{"compound": "ζ-Nb4C3", "method": "DFT (LDA)", "average DOS within approximately ±0.4 eV of the Fermi level [states/eV per atom]": 0.353}
{"compound": "PtRhIn4", "space_group": "P4/mmm, No. 123", "system": "1:1 superlattice", "method": "BLYP", "average DOS within approximately ±0.4 eV of the Fermi level [states/eV per atom]": 0.456}
{"compound": "MgPtGa", "space_group": "P6_3/mmc, No. 194", "method": "DFT-PBEsol", "average DOS within approximately ±0.4 eV of the Fermi level [states/eV per atom]": 0.305}
{"compound": "Pd3Al", "space_group": "Pm-3m", "method": "OFR2", "average DOS within approximately ±0.4 eV of the Fermi level [states/eV per atom]": 0.717}
{"compound": "Cr2Rh", "space_group": "Fd-3m, No. 227", "method": "SCAN", "average DOS within approximately ±0.4 eV of the Fermi level [states/eV per atom]": 0.797}
{"compound": "CoNiGa2", "space_group": "P4/mmm, No. 123", "system": "1:1 superlattice", "method": "WC", "average DOS within approximately ±0.4 eV of the Fermi level [states/eV per atom]": 0.517}
{"compound": "YAgSi", "space_group": "P6_3/mmc, No. 194", "method": "DFT-r2SCAN", "average DOS within approximately ±0.4 eV of the Fermi level [states/eV per atom]": 0.354}
{"compound": "Ta5Mn", "space_group": "Cmmm, No. 65", "method": "AM05", "average DOS within approximately ±0.4 eV of the Fermi level [states/eV per atom]": 1.002}
{"compound": "Cr2Co2SiGe", "space_group": "P-6m2", "system": "1 + 1 superlattice", "method": "DFT-PBEsol", "average DOS within approximately ±0.4 eV of the Fermi level [states/eV per atom]": 1.085, "spin polarization P close to the Fermi level [%]": 25.89, "highest spin moment of any atom [Bohr magnetons]": 1.510}
{"compound": "BaAu2AlGa", "space_group": "P2_1/m, No. 11", "system": "2:2 superlattice", "method": "OFR2", "remark": "doubtful: differences from other cells or methods may come from unequal k-meshes, smearings or other settings", "average DOS within approximately ±0.4 eV of the Fermi level [states/eV per atom]": 0.526}
{"compound": "OsRuN4", "space_group": "Pmn2_1, No. 31", "system": "2:2 superlattice", "method": "HSEsol", "average DOS within approximately ±0.4 eV of the Fermi level [states/eV per atom]": 0.205}
{"compound": "AlInSe2", "space_group": "Pmmm", "system": "3 + 3 superlattice", "method": "DFT-r2SCAN", "average DOS within approximately ±0.4 eV of the Fermi level [states/eV per atom]": 0.244}
{"compound": "LiMgYAg", "space_group": "Pmm2, No. 25", "system": "2:2 superlattice", "method": "DFT-PBEsol", "remark": "doubtful: the cells may differ in a second way, such as a distortion that only some of them made, so their differences needn't come from the stated change", "average DOS within approximately ±0.4 eV of the Fermi level [states/eV per atom]": 0.779}
{"compound": "NbMo2Ru3", "space_group": "P-6m2", "method": "DFT (LDA)", "average DOS within approximately ±0.4 eV of the Fermi level [states/eV per atom]": 1.006}
{"compound": "PrFeGe2", "space_group": "Cmcm, No. 63", "method": "DFT-r2SCAN", "average DOS within approximately ±0.4 eV of the Fermi level [states/eV per atom]": 1.192, "spin polarization P close to the Fermi level [%]": 61.31, "highest spin moment of any atom [Bohr magnetons]": 2.820}
{"compound": "niobium monoselenide", "space_group": "P-6m2, No. 187", "method": "DFT-PBEsol", "average DOS within approximately ±0.4 eV of the Fermi level [states/eV per atom]": 0.653}
{"compound": "TaNbCr3Co", "space_group": "P2/m", "system": "1 + 1 superlattice", "method": "DFT-PBEsol", "average DOS within approximately ±0.4 eV of the Fermi level [states/eV per atom]": 1.326, "spin polarization P close to the Fermi level [%]": -0.26, "highest spin moment of any atom [Bohr magnetons]": 0.179}
{"compound": "MgCdCo2Ni2In2", "space_group": "P-4m2, No. 115", "system": "1:1 superlattice", "method": "DFT-PBEsol", "average DOS within approximately ±0.4 eV of the Fermi level [states/eV per atom]": 0.730, "spin polarization P close to the Fermi level [%]": -11.99, "highest spin moment of any atom [Bohr magnetons]": 0.417}
{"compound": "MgCdTeSe", "space_group": "P4/mmm, No. 123", "system": "3:3 superlattice", "method": "TM", "average DOS within approximately ±0.4 eV of the Fermi level [states/eV per atom]": 0.141}
{"compound": "LiPdAu", "space_group": "Imma, No. 74", "system": "1:1 superlattice", "method": "WC", "average DOS within approximately ±0.4 eV of the Fermi level [states/eV per atom]": 0.375}
{"compound": "WIr2Ga", "space_group": "P4/mmm, No. 123", "method": "LDA+SOC", "average DOS within approximately ±0.4 eV of the Fermi level [states/eV per atom]": 0.412}
{"compound": "Pd2Al", "space_group": "I4/mcm, No. 140", "method": "DFT-HSE06", "average DOS within approximately ±0.4 eV of the Fermi level [states/eV per atom]": 0.286}
{"compound": "YSi2", "space_group": "P6/mmm", "method": "mBEEF", "average DOS within approximately ±0.4 eV of the Fermi level [states/eV per atom]": 0.512}
{"compound": "ZrSnS2Te2", "space_group": "Cm, No. 8", "method": "r2SCAN+D3(BJ)", "average DOS within approximately ±0.4 eV of the Fermi level [states/eV per atom]": 0.265}
{"compound": "HfMn2AsP", "space_group": "Pmmn, No. 59", "system": "2:2 superlattice", "method": "DFT-PBEsol", "average DOS within approximately ±0.4 eV of the Fermi level [states/eV per atom]": 0.826}
{"compound": "InGaAl2Sb2As2", "space_group": "P2, No. 3", "system": "1:1 superlattice", "method": "r2SCAN+D3(BJ)", "average DOS within approximately ±0.4 eV of the Fermi level [states/eV per atom]": 0.334}
{"compound": "TaNbCo6", "space_group": "P4/mmm, No. 123", "system": "2:2 superlattice", "method": "DFT-PBEsol", "average DOS within approximately ±0.4 eV of the Fermi level [states/eV per atom]": 1.099}
{"compound": "CoSi", "space_group": "Pnma", "method": "SCAN", "average DOS within approximately ±0.4 eV of the Fermi level [states/eV per atom]": 0.459}
{"compound": "Cr3Si-type Nb3Sb", "method": "PBEsol+SOC", "average DOS within approximately ±0.4 eV of the Fermi level [states/eV per atom]": 0.761}
{"compound": "Sc2Rh4Ni2BC", "space_group": "P4/mmm", "system": "1 + 1 superlattice", "method": "OFR2", "remark": "doubtful: the average over energy may be far from the value at the Fermi level itself, and can even change the other way", "average DOS within approximately ±0.4 eV of the Fermi level [states/eV per atom]": 0.487}
{"compound": "V3Mo3Si2", "space_group": "R32, No. 155", "system": "1:1 superlattice", "method": "LDA (VWN)", "average DOS within approximately ±0.4 eV of the Fermi level [states/eV per atom]": 0.519}
{"compound": "TiAlB4", "space_group": "P6/mmm, No. 191", "system": "1:1 superlattice", "method": "HLE17", "average DOS within approximately ±0.4 eV of the Fermi level [states/eV per atom]": 0.263}